Calculated properties

Task: estimate the hybrid DFT (HSE06) result for ZnSnCl6 (P312).
Answer: calculated minimum direct band gap 2.582 eV

Q: What does r2SCAN-L give for AuCu2GaTe4 (Amm2) (remark: doubtful: it includes the strain energy of another functional's geometry)?
A: The E − E(I-42m ordering) is -6.310 meV atom⁻¹.

Task: estimate the DFT (LDA) result for C3H9IGe (P2_1/m, #11) (remark: doubtful: it includes the strain energy of another functional's geometry).
Answer: formation enthalpy -0.25 eV per atom

Task: estimate the DFT (r2SCAN) result for CdHg3S3Te (R3m).
Answer: cell volume per atom 28.2 Å^3/atom

Task: estimate the PET-MAD-S 1.6 (machine-learned potential) result for SSb4Sc5 (Immm, #71) (-2.4% strain applied along the [010] axis).
Answer: cell volume per atom 23.6 Å^3/atom

Task: estimate the DFT-PBEsol result for HgMg2S3 (P3m1, #156).
Answer: electron effective mass 0.15 m0

Task: estimate the SevenNet-0 (machine-learned potential) result for AgCaPd (Imma, #74).
Answer: formation enthalpy -0.52 eV per atom

Q: What does TASK give for AsS (C2/c, #15) (pressure: 3 GPa)?
A: The hole eff. mass (directional harmonic avg.) is 0.610 m0.